Simulation summary

Calculations on BaCaCo2O5 (P4/mmm, tetragonal) with r²SCAN yield a net magnetization of 0.7 μ_B/atom.
With r²SCAN, we obtain for C16N8H48Br3Cl (P1, triclinic) an electron band mass of 1.09 mₑ.